{"compound": "baddeleyite-type hafnium(IV) oxide", "system": "O vacancy next to Hf-site La, charge -2, spin 1/2, on the O site with 3 Hf at a mean 2.08 Å, about C1 symmetry, nucleus: Hf with 7 O at 2.05 to 2.24 Å, 3.53 Å from the atom with the most spin", "method": "r2SCAN on HSE06 geometries", "remark": "hardly checked against measurements for such a metal; the orbital term is left out, and may be large; the isotropic part lacks core polarization", "isotropic component of the ¹⁷⁷Hf hyperfine tensor [MHz]": 14.0, "axial hyperfine constant b of hafnium-177 with A∥ = a + 2b [MHz]": 0.52}